When an O atom (bonded to 2 In and 2 Zn; 3.22 Å from the defect) at an O vacancy holding one H (charge -1; as H on metal; the missing O was bonded to 2 In, 1 Ga and 1 Zn; nearest metals In at 2.0 Å, Zn at 2.0 Å, Ga at 2.5 Å, In at 2.6 Å and Zn at 3.1 Å) in amorphous In-Ga-Zn oxide (In:Ga:Zn = 1:3:6) is calculated with HSE06 on r2SCAN geometries (remark: such values missed their lab check; a learned potential made the glass; the structure isn't a minimum in HSE06; metals trap two of the electrons, and in HSE06 such forms are almost never as stable as charge +1; includes a lasting rearrangement of the glass), the C_Q (e²qQ/h) of ¹⁷O is -0.74 MHz.
When an O atom (bonded to 3 In and 1 Ga; 3.31 Å from the defect) at interstitial H (charge -1; as H on metal; nearest metals Ga at 1.6 Å, Ga at 2.1 Å, Ga at 3.1 Å, In at 3.2 Å and In at 3.2 Å) in amorphous In-Ga-Zn oxide (In:Ga:Zn = 3:1:1) is calculated with HSE06 on r2SCAN geometries (remark: such values missed their lab check; a learned potential made the glass; usually not the lowest form at this charge), the C_Q (e²qQ/h) of ¹⁷O is 2.92 MHz.
We ran LAK on r2SCAN geometries on an O atom (bonded to 3 Ga; 2.00 Å from the defect) at interstitial H (charge +1; as a hydroxyl; nearest metals In at 2.6 Å, Ga at 2.6 Å, In at 2.7 Å, Ga at 2.8 Å and In at 2.8 Å) in a-InGaZnO (In:Ga:Zn = 2:1:1) (remark: such values missed their lab check; a learned potential made the glass; the sign means little, as η is near 1) and found that its C_Q (e²qQ/h) of ¹⁷O is 3.82 MHz.
We ran r²SCAN on an O atom (bonded to 3 Ga; 3.41 Å from the defect) at interstitial H (charge -1; as H on metal; nearest metals Ga at 1.5 Å, Ga at 2.8 Å, Ga at 3.1 Å, Ga at 3.3 Å and In at 3.4 Å) in amorphous In-Ga-O with In:Ga = 1:5 (remark: such values missed their lab check; a learned potential made the glass; usually not the lowest form at this charge) and found that its C_Q (e²qQ/h) of ¹⁷O is 3.67 MHz and its asymmetry parameter η of the electric field gradient tensor is 0.64.